DFT results

compound & space group & system & method & remark & substitutional energy [eV] \\
\hline
W2B & I4/mcm & As substituting for W, 1 in 16 & PBEsol & - & 2.52 \\
tetradymite-type Sb2SeTe2 & - & Ti incorporated on the Sb sublattice, 1 in 14 & rVV10 & doubtful & -1.35 \\
Pd5Sn & R32 & Li substituting for Pd (next to 10 Pd and 2 Sn), 1 in 20 & r²SCAN+SOC & doubtful: it includes the strain energy of another functional's geometry & -0.71 \\
tetragonal Ga2S2Te & I41md, #109 & Br incorporated on the Te sublattice, 1 in 6 & PET-OMat-S (machine-learned potential) & - & 0.01 \\
Th2S3-type Ti2O3 & Pnma & Hf substituting for Ti (site 2 of 2), 1 in 16 & PET-OMat-S (machine-learned potential) & - & -0.70 \\
tetragonal NbAgIn2 & P4/mmm, #123 & Cu incorporated on the Ag sublattice, 1 in 8 & r²SCAN+D3(BJ)-ATM & - & 0.07 \\
cubic Y4AsSe3 & Pm-3m, #221 & Te incorporated on the Se sublattice, 1 in 12 & N12 & doubtful: it includes the strain energy of another functional's geometry & 1.17 \\
wurtz-stannite Cu2CdSiS4 & - & Pt incorporated on the Si sublattice, 1 in 4 & LDA & doubtful: it includes the strain energy of another functional's geometry & 2.93 \\
cubic ordered Hf0.5Ti0.5Al2 & F-43m, #216 & Zn incorporated on the Al sublattice, 1 in 32 & LDA & doubtful: it includes the strain energy of another functional's geometry & -0.39 \\
anorpiment (As2S3) & P-1 & Si substituting for As (site 1 of 4), 1 in 16 & HSE06+D3(BJ) & doubtful: it includes the strain energy of another functional's geometry & 0.01 \\
tetragonal SrRhPdP2 & I-4m2, #119 & In incorporated on the Pd sublattice, 1 in 5 & r²SCAN+SOC & doubtful: it includes the strain energy of another functional's geometry & 1.80 \\
monoclinic Ag3SF2 & C2/m, #12 & Br incorporated on the S sublattice, 1 in 5 & r²SCAN-L & doubtful: it includes the strain energy of another functional's geometry & -0.48 \\